First-principles data

Formula; Method; Remark; k_AF (T = 300 K) [W m⁻¹ K⁻¹]; Thermal diffusivity (300 K) [mm²/s]
a-Si0.62Mg0.38OxNy (N/(N+O) = 0.55); r2SCAN+rVV10; "a learned potential made the glass; this method failed its lab check; its conductivities tend to be low"; 1.24; 0.556